First-principles data

GaInTe2 in #23, (001)-plane biaxial strain: -4.5%, cell clamped out of plane by DFT-PBE → lowest optical phonon frequency at Γ (imaginary shown as negative) -42.61 cm^-1
ZnLaSrSbO6 in #216 by DFT-PBEsol → lowest optical phonon frequency at Γ (imaginary shown as negative) -218.5 cm^-1
Ni3Pd5 in #35 by PET-OMat-S (machine-learned potential) → lowest optical phonon frequency at Γ (imaginary shown as negative) 86.70 cm^-1
cubic rubidium lead triiodide by DFT (LDA) → lowest optical phonon frequency at Γ (imaginary shown as negative) -32.97 cm^-1